When Cr substituting for Si in 4H-SiC (4H polytype, charge +1, spin 1/2, on the hexagonal site of Si, about C1 symmetry, nucleus: Cr with 4 C at 1.89 to 1.90 Å, part of the defect and with the most spin) is calculated with HSE06, the net spin on the atom (in its Voronoi cell) is 1.247 electrons, the net s spin on the atom (in its PAW sphere) is 0.015 electrons, the net p spin on the atom (in its PAW sphere) is -0.010 electrons and the net d spin on the atom (in its PAW sphere) is 1.229 electrons.
When an interstitial F atom complexed with N substituting for O in low quartz (SiO2) (charge +1, spin 1/2, about C1 symmetry, nucleus: Si with 3 O at 1.58 to 1.59 Å and 1 N at 1.85 Å, 1.85 Å from the atom with the most spin) is calculated with HSE06, the net spin on the atom (in its Voronoi cell) is -0.004 electrons, the net s spin on the atom (in its PAW sphere) is -0.003 electrons, the net p spin on the atom (in its PAW sphere) is -0.007 electrons and the net d spin on the atom (in its PAW sphere) is -0.001 electrons.
When a Fe substitutional in Si (charge 0, spin 2, about Cs symmetry, nucleus: Si with 4 Si at 2.34 to 2.36 Å, 3.92 Å from the atom with the most spin, mean of 3 alike) is calculated with PBEsol on HSE06 geometries (remark: not a gapped ground state in this method), the net spin on the atom (in its Voronoi cell) is 0.032 electrons.
We ran HSE06 on a vacancy of O next to a vacancy of O in monoclinic HfO2 (space group P21/c) (charge -3, spin 1/2, on the O site with 4 Hf at a mean 2.20 Å and the O site with 4 Hf at a mean 2.20 Å, about Ci symmetry, nucleus: Hf with 5 O at 2.09 to 2.38 Å, 3.17 Å from the atom with the most spin, mean of 2 alike) and found that its net spin on the atom (in its Voronoi cell) is 0.116 electrons, its net s spin on the atom (in its PAW sphere) is 0.002 electrons, its net p spin on the atom (in its PAW sphere) is 0.002 electrons and its net d spin on the atom (in its PAW sphere) is 0.066 electrons.
We ran PBEsol on HSE06 geometries on C substituting for N complexed with B substituting for Si in beta-Si3N4 (charge -1, spin 1/2, on the N site with 3 Si at a mean 1.73 Å, about Cs symmetry, nucleus: Si with 3 N at 1.74 to 1.76 Å and 1 C at 1.82 Å, 1.82 Å from the atom with the most spin, mean of 2 alike) and found that its net spin on the atom (in its Voronoi cell) is 0.030 electrons.